Q: What does r2SCAN give for orthorhombic Sc<sub>2</sub>Fe<sub>3</sub>Ga<sub>4</sub> (Fmmm)?
A: The elastic stiffness constant C<sub>44</sub> is 63.4 GPa, the elastic stiffness constant C<sub>55</sub> is 14.3 GPa and the elastic stiffness constant C<sub>66</sub> is 58.5 GPa.

Task: estimate the r2SCAN+U result for triclinic Bi<sub>17</sub>W<sub>3</sub>O<sub>33</sub> (P1).
Answer: elastic stiffness constant C<sub>44</sub> 29.9 GPa, elastic stiffness constant C<sub>55</sub> 23.1 GPa, elastic stiffness constant C<sub>66</sub> 27.9 GPa, elastic stiffness constant C<sub>14</sub> 4.0 GPa, elastic stiffness constant C<sub>15</sub> -6.1 GPa and elastic stiffness constant C<sub>16</sub> -1.2 GPa

Task: estimate the r2SCAN result for cubic CuBC<sub>4</sub>N<sub>4</sub> (P-43m).
Answer: elastic stiffness constant C<sub>11</sub> 74.0 GPa, elastic stiffness constant C<sub>12</sub> 65.1 GPa and elastic stiffness constant C<sub>44</sub> 10.4 GPa

Q: What does r2SCAN+U+rVV10 give for triclinic C<sub>8</sub>H<sub>16</sub>CoO<sub>12</sub> (P-1)?
A: The elastic stiffness constant C<sub>44</sub> is 13.0 GPa, the elastic stiffness constant C<sub>55</sub> is 10.3 GPa, the elastic stiffness constant C<sub>66</sub> is 5.4 GPa, the elastic stiffness constant C<sub>14</sub> is -0.1 GPa, the elastic stiffness constant C<sub>15</sub> is 2.0 GPa and the elastic stiffness constant C<sub>16</sub> is -0.5 GPa.

Task: estimate the r2SCAN result for orthorhombic Cu<sub>2</sub>AgIn (Imm2).
Answer: elastic stiffness constant C<sub>11</sub> 116 GPa, elastic stiffness constant C<sub>12</sub> 110 GPa, elastic stiffness constant C<sub>13</sub> 110 GPa, elastic stiffness constant C<sub>22</sub> 162 GPa, elastic stiffness constant C<sub>23</sub> 70.6 GPa and elastic stiffness constant C<sub>33</sub> 157 GPa

Q: What does r2SCAN give for monoclinic Dy<sub>2</sub>Mo<sub>3</sub>Si<sub>4</sub> (P2<sub>1</sub>/c)?
A: The elastic stiffness constant C<sub>44</sub> is 105 GPa, the elastic stiffness constant C<sub>55</sub> is 103 GPa, the elastic stiffness constant C<sub>66</sub> is 124 GPa, the elastic stiffness constant C<sub>15</sub> is -2.1 GPa, the elastic stiffness constant C<sub>25</sub> is -10.8 GPa and the elastic stiffness constant C<sub>35</sub> is 9.7 GPa.

Q: What does r2SCAN+rVV10 give for orthorhombic CdZn<sub>4</sub>Te<sub>4</sub>Se (Imm2)?
A: The elastic stiffness constant C<sub>11</sub> is 88.7 GPa, the elastic stiffness constant C<sub>12</sub> is 25.7 GPa, the elastic stiffness constant C<sub>13</sub> is 43.0 GPa, the elastic stiffness constant C<sub>22</sub> is 88.8 GPa, the elastic stiffness constant C<sub>23</sub> is 43.1 GPa and the elastic stiffness constant C<sub>33</sub> is 72.2 GPa.

Q: What does r2SCAN+U give for AgMnF6 (P-1)?
A: The elastic stiffness constant C<sub>24</sub> is -12.8 GPa, the elastic stiffness constant C<sub>25</sub> is 7.4 GPa, the elastic stiffness constant C<sub>26</sub> is -3.1 GPa, the elastic stiffness constant C<sub>34</sub> is 9.9 GPa, the elastic stiffness constant C<sub>35</sub> is -4.8 GPa and the elastic stiffness constant C<sub>36</sub> is 0.3 GPa.

Q: What does r2SCAN give for orthorhombic Ga<sub>4</sub>Al<sub>5</sub> (Cmmm)?
A: The elastic stiffness constant C<sub>11</sub> is 103 GPa, the elastic stiffness constant C<sub>12</sub> is 65.2 GPa, the elastic stiffness constant C<sub>13</sub> is 45.3 GPa, the elastic stiffness constant C<sub>22</sub> is 107 GPa, the elastic stiffness constant C<sub>23</sub> is 55.1 GPa and the elastic stiffness constant C<sub>33</sub> is 123 GPa.

Q: What does r2SCAN give for orthorhombic Y<sub>2</sub>Zn (Pnma)?
A: The elastic stiffness constant C<sub>11</sub> is 72.3 GPa, the elastic stiffness constant C<sub>12</sub> is 42.0 GPa, the elastic stiffness constant C<sub>13</sub> is 42.0 GPa, the elastic stiffness constant C<sub>22</sub> is 95.3 GPa, the elastic stiffness constant C<sub>23</sub> is 29.5 GPa and the elastic stiffness constant C<sub>33</sub> is 94.9 GPa.

Q: What does r2SCAN give for DyPd2Ga (Pnma)?
A: The elastic stiffness constant C<sub>44</sub> is 34.9 GPa, the elastic stiffness constant C<sub>55</sub> is 42.7 GPa and the elastic stiffness constant C<sub>66</sub> is 42.1 GPa.

Task: estimate the r2SCAN+rVV10 result for monoclinic TeSe<sub>2</sub> (C2/m).
Answer: elastic stiffness constant C<sub>46</sub> -6.3 GPa

Q: What does r2SCAN give for Y6ScZn2 (C2/m)?
A: The elastic stiffness constant C<sub>11</sub> is 85.4 GPa, the elastic stiffness constant C<sub>12</sub> is 31.5 GPa, the elastic stiffness constant C<sub>13</sub> is 24.8 GPa, the elastic stiffness constant C<sub>22</sub> is 84.7 GPa, the elastic stiffness constant C<sub>23</sub> is 34.8 GPa and the elastic stiffness constant C<sub>33</sub> is 78.6 GPa.

Task: estimate the r2SCAN+rVV10 result for Ag2AlGeTe4 (Pmn21).
Answer: elastic stiffness constant C<sub>11</sub> 63.1 GPa, elastic stiffness constant C<sub>12</sub> 39.0 GPa, elastic stiffness constant C<sub>13</sub> 37.8 GPa, elastic stiffness constant C<sub>22</sub> 57.1 GPa, elastic stiffness constant C<sub>23</sub> 28.4 GPa and elastic stiffness constant C<sub>33</sub> 67.5 GPa

Q: What does r2SCAN+rVV10 give for C20H20S2 (P-1)?
A: The elastic stiffness constant C<sub>44</sub> is 7.2 GPa, the elastic stiffness constant C<sub>55</sub> is 9.8 GPa, the elastic stiffness constant C<sub>66</sub> is 8.4 GPa, the elastic stiffness constant C<sub>14</sub> is -3.9 GPa, the elastic stiffness constant C<sub>15</sub> is -2.2 GPa and the elastic stiffness constant C<sub>16</sub> is 1.4 GPa.

Task: estimate the r2SCAN+U result for CuMnV4O12 (C2).
Answer: elastic stiffness constant C<sub>44</sub> 24.1 GPa, elastic stiffness constant C<sub>55</sub> 29.4 GPa, elastic stiffness constant C<sub>66</sub> 38.0 GPa, elastic stiffness constant C<sub>15</sub> -7.2 GPa, elastic stiffness constant C<sub>25</sub> -7.5 GPa and elastic stiffness constant C<sub>35</sub> -6.0 GPa